Calculated properties

## TaTi5O12 (C2/m), N_O (site 2 of 5), 1 out of 24
PBEsol results
density of states within about 0.4 eV of the Fermi level: 0.386 states/eV per atom

## Sc4AuSe3 (P2/c)
optB88-vdW results
density of states within about 0.4 eV of the Fermi level: 0.582 states/eV per atom

## Sc8InS4 (I4/m), neutral Sc vacancy (site 1 of 2), 26-atom cell
r2SCAN+rVV10 results
density of states within about 0.4 eV of the Fermi level: 0.691 states/eV per atom

## Ti4Fe4CoIr3In4 (P-43m)
PBEsol results
density of states within about 0.4 eV of the Fermi level: 0.408 states/eV per atom
spin polarisation near the Fermi level: 5.81 %
largest spin moment on one atom: 0.344 μB

## HfTiSi (P31m), neutral v_Hf, 27 atoms per supercell
HSE06 results
density of states within about 0.4 eV of the Fermi level: 0.523 states/eV per atom

## Hf3TiMo4N4 (I4mm)
PBEsol results
density of states within about 0.4 eV of the Fermi level: 0.461 states/eV per atom
shear modulus (Hill average): 151.3 GPa
Young's modulus (Hill average): 382.5 GPa
highest zone-centre vibration of the computed cell: 613.2 cm⁻¹
energy of mixing from HfMoN and TiMoN in the P4/nmm structure: 14.82 meV/atom
Poisson's ratio (Hill average): 0.264

## Y2Au4Zn5 (Fmmm)
r2SCAN+SOC results
density of states within about 0.4 eV of the Fermi level: 0.336 states/eV per atom

## Ni7As2Te (I4/mmm), Zn substituting for Ni (12-fold site), 7.14% Zn
r2SCAN results
density of states within about 0.4 eV of the Fermi level: 0.705 states/eV per atom

## Y9In3O2 (P-3m1)
mBEEF results
density of states within about 0.4 eV of the Fermi level: 0.797 states/eV per atom

## TaMo3S6Se2 (P-6m2), P_S (site 3 of 3), 1 out of 18
HSE06+D3(BJ) results
density of states within about 0.4 eV of the Fermi level: 0.222 states/eV per atom

## SrPd4Si2 (P42/mnm)
HSE06 results
density of states within about 0.4 eV of the Fermi level: 0.382 states/eV per atom

## Ta2Al (I41/amd)
PBEsol results
density of states within about 0.4 eV of the Fermi level: 0.524 states/eV per atom